First-principles data

Task: estimate the r2SCAN+rVV10 result for a-Ge–As–Te (31 at.% Ge, 32 at.% As and 37 at.% Te) (remark: a learned potential made the glass).
Answer: constant-volume specific heat (harmonic approximation, 500 K) 0.262 J g⁻¹ K⁻¹ and constant-volume specific heat (harmonic approximation, 600 K) 0.263 J g⁻¹ K⁻¹

Task: estimate the r2SCAN+rVV10 result for a-B0.301C0.699:H (7 at.% H, mass density 1.862 g cm⁻³) (remark: a learned potential made the glass).
Answer: constant-volume specific heat (harmonic approximation, 100 K) 0.191 J g⁻¹ K⁻¹, constant-volume specific heat (harmonic approximation, 150 K) 0.370 J g⁻¹ K⁻¹, constant-volume specific heat (harmonic approximation, 200 K) 0.565 J g⁻¹ K⁻¹, constant-volume specific heat (harmonic approximation, 250 K) 0.758 J g⁻¹ K⁻¹, constant-volume specific heat (harmonic approximation, 300 K) 0.939 J g⁻¹ K⁻¹ and constant-volume specific heat (harmonic approximation, 400 K) 1.25 J g⁻¹ K⁻¹

Q: What does r2SCAN+rVV10 give for amorphous Ta42Te58 oxide (remark: a learned potential made the glass)?
A: The constant-volume specific heat (harmonic approximation, 500 K) is 0.385 J g⁻¹ K⁻¹ and the constant-volume specific heat (harmonic approximation, 600 K) is 0.398 J g⁻¹ K⁻¹.

Task: estimate the r2SCAN+rVV10 result for a-SiAlCaOx (Si:Al:Ca = 38:37:25) (remark: a learned potential made the glass).
Answer: constant-volume specific heat (harmonic approximation, 100 K) 0.276 J g⁻¹ K⁻¹, constant-volume specific heat (harmonic approximation, 150 K) 0.433 J g⁻¹ K⁻¹, constant-volume specific heat (harmonic approximation, 200 K) 0.561 J g⁻¹ K⁻¹, constant-volume specific heat (harmonic approximation, 250 K) 0.665 J g⁻¹ K⁻¹, constant-volume specific heat (harmonic approximation, 300 K) 0.748 J g⁻¹ K⁻¹ and constant-volume specific heat (harmonic approximation, 400 K) 0.869 J g⁻¹ K⁻¹

Q: What does r2SCAN+rVV10 give for a-Ge–As–Te–S (36 at.% Ge, 28 at.% As, 26 at.% Te and 10 at.% S) (remark: a learned potential made the glass)?
A: The constant-volume specific heat (harmonic approximation, 500 K) is 0.293 J g⁻¹ K⁻¹ and the constant-volume specific heat (harmonic approximation, 600 K) is 0.295 J g⁻¹ K⁻¹.

Task: estimate the r2SCAN+rVV10 result for a-BiLaHfOx (Bi:La:Hf = 54:26:20) (remark: a learned potential made the glass).
Answer: constant-volume specific heat (harmonic approximation, 500 K) 0.287 J g⁻¹ K⁻¹ and constant-volume specific heat (harmonic approximation, 600 K) 0.293 J g⁻¹ K⁻¹

Task: estimate the r2SCAN+rVV10 result for a-ZrHfLaTiOx (Zr:Hf:La:Ti = 35:25:25:15) (remark: a learned potential made the glass).
Answer: constant-volume specific heat (harmonic approximation, 100 K) 0.158 J g⁻¹ K⁻¹, constant-volume specific heat (harmonic approximation, 150 K) 0.237 J g⁻¹ K⁻¹, constant-volume specific heat (harmonic approximation, 200 K) 0.297 J g⁻¹ K⁻¹, constant-volume specific heat (harmonic approximation, 250 K) 0.341 J g⁻¹ K⁻¹, constant-volume specific heat (harmonic approximation, 300 K) 0.373 J g⁻¹ K⁻¹ and constant-volume specific heat (harmonic approximation, 400 K) 0.413 J g⁻¹ K⁻¹

Task: estimate the r²SCAN result for amorphous Fe60Co24B16 (remark: a learned potential made the glass; some cells are partly ordered).
Answer: constant-volume specific heat (harmonic approximation, 500 K) 0.479 J g⁻¹ K⁻¹ and constant-volume specific heat (harmonic approximation, 600 K) 0.486 J g⁻¹ K⁻¹